{"compound": "WS2 (0001)/hexagonal MoTe2 (0001) heterostructure", "method": "r2SCAN+rVV10 with HSE06 band edges", "valence offset (film less substrate) [eV]": -0.0911, "conduction offset (film less substrate) [eV]": 0.204}
{"compound": "DyH2 (111) on Si (110), fit 2", "method": "r2SCAN+rVV10", "shortest distance across [Å]": 2.79, "interface dipole [eV]": -2.15}
{"compound": "BaAgP (10-10) on TiO2 (100) (P4_2/mnm)", "method": "r2SCAN+rVV10", "work of separation [J/m²]": 0.565, "shortest distance across [Å]": 2.14, "interface dipole [eV]": -1.57}
{"compound": "amorphous Tb0.9Hf0.1O1.55 in contact with GaN", "method": "dielectric-dependent PBE0", "remark": "a learned potential made the glass; 4f levels left out", "calculated insulator gap [eV]": 5.71}
{"compound": "TiO2 (112) (I4_1/amd)/GaP (110) heterostructure, fit 2", "method": "r2SCAN+rVV10 with HSE06 band edges", "valence offset (film less substrate) [eV]": -3.01, "conduction offset (film less substrate) [eV]": -1.63}
{"compound": "junction between CdZnO (Cd content 25%) and ZnO grown on ZnO(10−10)", "method": "HSE06 with spin–orbit coupling", "remark": "this method failed a lab check: barrier for holes", "hole barrier from the first layer into the second [eV]": 0.0228}
{"compound": "IrSi/InGaP2 (001) interface", "method": "r2SCAN with HSE06 band edges", "remark": "this method failed a lab check: a barrier's change between two contacts on one III–V crystal; this method failed a lab check: a barrier's change between two nitrides or other such compounds on Si or Ge", "electron barrier [eV]": 0.913, "hole barrier [eV]": 0.820}
{"compound": "CuCl (110)/MgF2 (110) heterostructure", "method": "r2SCAN+rVV10 with HSE06 band edges", "valence offset (film less substrate) [eV]": 5.41, "conduction offset (film less substrate) [eV]": -1.86}
{"compound": "KNO3 (11-20) with a PtSe2 (0001) overlayer", "method": "r2SCAN+rVV10 with HSE06 band edges", "remark": "this method failed a lab check: a barrier's change between two metals on one substrate", "electron barrier [eV]": 2.25, "hole barrier [eV]": 2.80}
{"compound": "O8 Sn1 Ti3 (11-1)", "space_group": "P2", "method": "r²SCAN", "surface energy [J/m2]": 1.2}
{"compound": "La2CdO4", "space_group": "Pnma", "method": "r²SCAN", "volume [Å³/atom]": 18}
{"compound": "Au(001) on LiGaO2(010) (β-NaFeO2 structure)", "method": "r2SCAN+rVV10 with HSE06 band edges", "electron barrier [eV]": 2.24}